Formula; Symmetry; Case; Functional; Result
diamond cubic silicon; Fd-3m; substitutional Ir (Ir_Si), charge state 0, total spin 1/2, approximate point group C3v; PBEsol on HSE06 geometries; "net spin on all the Ir atoms 0.16 electrons; net spin on all the Si atoms 0.84 electrons"
low quartz (silica); -; Ir replacing Si (Ir_Si), charge state 0, total spin 3/2, approximate point group C1; PBEsol on HSE06 geometries; "net spin on all the Ir atoms 1.73 electrons; net spin on all the O atoms 1.21 electrons; net spin on all the Si atoms 0.06 electrons"